{"compound": "gallium(III) arsenide (GaAs)", "space_group": "F-43m, no. 216", "system": "S substituting for As at the As core of a 30° Shockley partial, Burgers vector 1/6⟨112⟩, line along ⟨110⟩, glide plane (111), core structure: glide set, with its core atoms paired along the line, one defect per 16.0 Å of line", "method": "r²SCAN", "distance from S to its nearest atom (in the bulk, charge +1) [Å]": 2.49, "Löwdin charge of S (in the bulk, charge +1) [e]": -0.10}